- C on Se's site in free-standing monolayer GaSe: r2SCAN+rVV10 (remark: not checked against measurements) formation energy when neutral (from graphite and solid Se) 4.32 eV